First-principles data

| Crystal | Symmetry | Case | Theory | Remark | Result |
|---|---|---|---|---|---|
| m-HfO2(-111), clean surface | - | etch step SF6(g) → 3 F (each on 1 Hf) + SF3 (near the surface, with no covalent bond to it), where the SF3 is held as a cation (SF6 breaking its S-F bond), surface unit cell of 1.31 nm² | r2SCAN+rVV10 | not checked against measurements | reaction energy ΔE for the same dissociation step (most stable product found relative to the isolated reactants, possibly bonded differently than in the equation) -2.13 eV |
| wurtzite aluminum nitride | #186 | germanium–titanium defect pair (Ge_Al–Ti_Al), spin-1/2 center with charge -1, near-Cs symmetry | r2SCAN on HSE06 geometries | - | net spin magnetization summed over all Al sites 0.06 electrons; net spin magnetization summed over all Ge sites 0.04 electrons; net spin magnetization summed over all N sites 0.10 electrons; net spin magnetization summed over all Ti sites 0.80 electrons |
| bixbyite indium(III) oxide | #206 | nitrogen–vacancy defect pair (N_O–V_In), charge 0, spin 1, on the In site with 6 O at a mean 2.19 Å, about C1 symmetry, nucleus: In with 5 O at 2.09 to 2.18 Å, 3.47 Å from the atom with the most spin | HSE06 hybrid DFT | the isotropic part lacks core polarization | smallest-magnitude principal value of the ¹¹⁵In hyperfine tensor 6.53 MHz; A(¹¹⁵In) principal value (second largest in magnitude) 7.22 MHz; ¹¹⁵In HFC tensor principal value of greatest magnitude 15.6 MHz |
| tantalum nitride (TaN) | #187 | vacancy-mediated migration of gallium, substituting for N, as a complex with a vacant N site | optB86b-vdW on r2SCAN geometries | not checked against measurements; activation energies built on it missed their lab check | in-plane migration barrier, (001) plane 3.82 eV; upper-bound activation energy for migration in three dimensions 5.91 eV; highest saddle-point energy for solute jumps, relative to the most stable solute–vacancy pair 2.26 eV |
| Ga2O3 in the amorphous phase | - | Ga atom (bonded to 4 O; 2.87 Å from the defect) at an O vacancy holding two H (charge 0; as two H on metals; the missing O was bonded to 3 Ga; nearest metals Ga at 1.8 Å, Ga at 1.9 Å, Ga at 2.0 Å, Ga at 2.8 Å and Ga at 3.2 Å) | r2SCAN meta-GGA | not checked against measurements; a learned potential made the glass; with the core hole its sign may differ | initial-state ΔBE(Ga 1s) vs. the Ga mean in the defect-free film -0.40 eV; change in the atom's initial-state Ga 1s binding energy on introducing the defect -0.08 eV |
| reaction ZrCpCl2* + Al(CH3)2Cl2* → Zr(CH3)CpCl2* + Al(CH3)Cl2* on Al-terminated D023-ZrAl3(110) | - | - | optB88-vdW//rev-vdW-DF2 | the same calculation in rev-vdW-DF2 missed its lab check | E_act vs. separately adsorbed reactants 1.65 eV |
| alpha-quartz silica | #154 | carbon–hydrogen defect pair (C_Si–H_i), spin state with total moment 1 μB for defect charge 0 and 0 μB for defect charge -1, metastable form of the defect at charge -1 | HSE06 + one-dimensional multiphonon theory | it has rearranged away from the named sites; one charge is never the lowest (negative U); such values missed their lab check badly, and real capture can be far faster | direct MPE electron capture cross section at 300 K (initial charge 0) 3.5e-14 cm²; direct MPE electron capture cross section at 150 K (initial charge 0) 4.9e-14 cm²; direct MPE electron capture cross section at 450 K (initial charge 0) 2.8e-14 cm²; direct multiphonon electron capture coefficient at 300 K for the defect in charge state 0 5.8e-07 cm³/s; apparent activation energy for thermally activated electron capture, from σn(T) near 300 K, capture at charge 0 -0.01 eV |
| amorphous In-Ga-Zn oxide (In:Ga:Zn = 4:1:1) | - | In atom (bonded to 4 O; to 5 O without the defect; 2.07 Å from the defect) at an O vacancy with one H 3.2 Å away (charge -1; as H on metal; the missing O was bonded to 2 In, 1 Ga and 1 Zn; the metals nearest to the vacant site are Ga at 1.5 Å, In at 1.9 Å, In at 2.1 Å, Ga at 3.7 Å and In at 3.8 Å) | LAK on r2SCAN geometries | such values missed their lab check, which had only other elements; a learned potential made the glass; it may ionize in a larger cell; metals trap two of the electrons, and in HSE06 such forms are almost never as stable as charge +1; includes a lasting rearrangement of the glass; the sign means little, as η is near 1 | ¹¹⁵In quadrupolar coupling constant C_Q 336 MHz |
| V_Si near the interface of SiO2 on a strain-relaxed Si0.5Ge0.5(001) substrate | - | 3.3 angstroms inside the Si0.5Ge0.5 from interface 2, at a site with 2 Ge and 2 Si bonds | HSE06 hybrid DFT | one site in one model; this method missed its lab check | a_iso (29Si, atom with the most spin, q = -1) -345.1 MHz |
| silicon (Si) | #227 | substitutional Tl on the Si site at the Lomer dislocation core, Burgers vector 1/2⟨110⟩, line along ⟨110⟩, glide plane (001), core structure: 5/7 ring, one defect per 15.4 Å of line | r2SCAN meta-GGA | this method missed its lab check; the crystal between the cell's cores is strongly sheared | Eb to the dislocation (q = -1, Eb > 0 attractive) 1.56 eV |
| interstitial H atom near the interface of a Si3N4 layer on Si(111) | - | EF at the VBM of Si, vs. H2 molecules, 4.1 Å into the Si from interface 2, bonded to 2 Si (charge +1) and 1 Si (charge -1) | r2SCAN meta-GGA | one site in one model; not checked against measurements | formation energy for a defect charge of +1 0.85 eV; formation energy for a defect charge of 0 1.40 eV |
| hydroxylated alpha-Al2O3 (0001) surface with 15.3 bridging OH groups per square nanometre | - | reaction (O)2AlEt* + H2O → (O)2Al(OH)* + C2H6 (co-reactant's ligand exchange; following O-H* + AlEt3 → O-AlEt2* + C2H6 and then O-H* + O-AlEt2* → (O)2AlEt* + C2H6; the grafted Al is bonded to two O and one OH of the surface), surface cell area 1.37 nm² | r2SCAN+rVV10 | this method missed its lab check on barriers | barrier height referenced to the adsorbed state 1.04 eV; ΔETS with reactants at infinite separation as reference 0.37 eV; reverse activation energy from the adsorbed products 2.21 eV |